Calculated properties

Within PBE+D3(BJ), ordered InSe₀.₇₅S₀.₂₅ (space group Pmn2₁) is found to have an orientationally averaged effective hole mass (harmonic average) of 0.160 m0.

In₂Ga₂N₃As (space group Cm) was studied in DFT (PBEsol), where its average distance from In to its 2 nearest neighbors equals 2.172 angstrom and its average distance from Ga to its 2 nearest neighbors equals 2.015 angstrom.

Sc₂AlGaO₆ (space group R3) was studied in DFT (PBEsol), where its a-axis lattice constant equals 5.123 angstrom and its unit-cell edge length c equals 13.47 angstrom.

A neutral bismuth-on-tellurium antisite defect (next to 2 Bi and 1 Sb) in a sheet of BiSbTe₃ (20-atom simulation cell) was studied in DFT-LDA, where its calculated widest band gap in the vicinity of the Fermi level equals 0.664 eV and its calculated E_LUMO − E_HOMO equals 0.000 eV.

The (110) surface plane of ordered W₀.₂Mo₀.₈ (space group I4/m) (film 9.9 angstroms in thickness) was studied in RPBE, where its E_vac − E_F equals 3.22 eV.

A neutral Ca vacancy in CaFCl (space group P63/mmc) (24-atom cell, from the pure elements) was studied in RPBE (remark: doubtful: it includes the strain energy of another functional's geometry), where its formation enthalpy equals 10.48 eV.

Within HSE06@PBE, the (11-20) surface of MgZnO2 (space group P3m1) (4.9 Å film) is found to have an electron affinity (EA) of 3.30 eV.

Within DFT (PBEsol), Ge substituting for Si (next to 2 Si and 4 Ti) in ZrTi3Si8 (space group Amm2) (4.17% Ge) is found to have a DOS near E_F (about ±0.4 eV) of 0.289 states/eV per atom.

When Al2O3 (phase not stated) is measured, the mean surface energy is 0.905 J/m² (polycrystal). The (11-20) surface of Al2O3 (space group R3m) (9.0 Å film) was studied in DFT-LDA (remark: doubtful: it includes the strain energy of another functional's geometry), where its γ_surf equals 1.89 J m⁻².

The (100) surface of SrCu2Sb2 (space group P4/nmm) (4.5 Å film) was studied in DFT (PBEsol), where its γ_surf equals 0.66 J m⁻².

Mo₃Al₃SiGe₂ (space group C2) was studied in DFT (PBEsol), where its E_form equals -0.36 eV/atom.

Within DFT (r2SCAN), FeCoMnNi (space group P4mm) is found to have a cell volume per atom of 11.9 A^3/atom.

The (112̄0) surface plane of ZrWN₂ (space group P6̄m2) (film 3.6 angstroms in thickness) was studied in r²SCAN+rVV10, where its DOS near E_F (about ±0.2 eV) equals 0.456 states/eV per atom.

A nanosheet of W₄S₃O₅ (space group Cm) (layer number N = 1) was studied in HSEsol (remark: doubtful), where its electron affinity (EA) equals 3.78 eV.

Tin incorporated on the bismuth sublattice in InBi (indium bismuthide) (space group P4/nmm) (25% Sn doping) was studied in r²SCAN+D3(BJ) (remark: doubtful: it relaxed to a cell whose proportions differ from the given one's by over 8%), where its DOS near E_F (about ±0.4 eV) equals 0.456 states/eV per atom.

Within DFT (r2SCAN), a neutral potassium vacancy (8-fold site) in K₃NbO₈ (space group I4̄2m) (24-atom simulation cell) is found to have a mean outward relaxation of the nearest neighbours around the defect of 0.050 angstrom and a maximum atomic displacement in the host lattice of 0.210 angstrom.

A sheet of HfZrS4 (space group C2/m) (2 layers) was studied in HSE06@PBE, where its calculated VBM–CBM gap equals 2.13 eV.

Within DFT (PBEsol), the (010) surface of W2Mo (space group Fmmm) (6.7 Å film) is found to have an E_vac − E_F of 4.90 eV.

A neutral aluminum-on-ruthenium antisite defect in RuAl₂ (space group I4/mmm) (Ru-rich chemical potentials, 27 atoms per supercell, biaxial ε_∥ = -0.5% in (001)) was studied in DFT (r2SCAN) (remark: doubtful: it includes the strain energy of another functional's geometry), where its formation enthalpy equals 4.09 eV.

A neutral molybdenum vacancy in YNbMo₄ (space group F4̄3m) (24-atom simulation cell) was studied in DFT (PBEsol), where its DOS near E_F (about ±0.4 eV) equals 0.872 states/eV per atom.

W3CrMo2N6 (space group R3) was studied in DFT (PBEsol), where its DOS near E_F (about ±0.4 eV) equals 0.537 states/eV per atom.

Within r²SCAN+SOC, the (112̄0) surface plane of InAlNSb (space group P3m1) (film 3.9 angstroms in thickness) (remark: doubtful: it includes the strain energy of another functional's geometry) is found to have a γ_surf of 0.19 J m⁻².

Within PBEsol+D3, the (100) surface plane of Mg₂SnO₄ (magnesium orthostannate) (space group Pbam) (film 10.4 angstroms in thickness) is found to have an electron affinity (EA) of 4.81 eV.

Within DFT-LDA, the (112̄0) surface plane of ilmenite-type lithium metaarsenate (film 4.8 angstroms in thickness) is found to have a γ_surf of 1.02 J m⁻².

Within DFT (PBE), tin incorporated on the indium sublattice in delafossite copper indium oxide (space group R3̄m) (sublattice concentration 1/7) is found to have an a-axis lattice constant of 3.368 angstrom, a unit-cell edge length c of 17.55 angstrom, an average distance from the dopant site to its 6 nearest neighbors of 2.145 angstrom and a relative change in mean atomic volume of 0.951 %.

The (110) surface plane of TiSnS₄ (space group Imma) (film 12.5 angstroms in thickness) was studied in DFT (r2SCAN) (remark: doubtful: it includes the strain energy of another functional's geometry), where its γ_surf equals 0.34 J m⁻².

A (001) surface slab of HfO₂ (hafnium oxide) (thickness ≈ 8 Å, Si substituted for the outermost Hf) was studied in DFT (PBE), where its calculated VBM–CBM gap equals 3.43 eV.

InGaAsP (space group Pmc2₁) was studied in DFT (PBE), where its E_form equals -0.29 eV/atom.

A neutral copper interstitial in betaII-lithium orthovanadate (32-atom supercell, referenced to the pure elements) was studied in DFT (PBE) (remark: doubtful: it includes the strain energy of another functional's geometry), where its formation enthalpy equals 3.47 eV.

Within DFT (PBEsol), the (001) surface plane of Hf₂ZrC₃ (space group Immm) (film 14.7 angstroms in thickness) is found to have an E_vac − E_F of 3.69 eV.

A neutral S vacancy (site 2 of 8) in SnHfNb2S8 (space group P3m1) (48-atom cell, from the pure elements) was studied in r²SCAN+D3(BJ), where its formation enthalpy equals 4.37 eV.

Within HSE06@PBE, a nanosheet of ordered In₀.₅Ga₀.₅S is found to have an E_vac − E_VBM of 6.90 eV.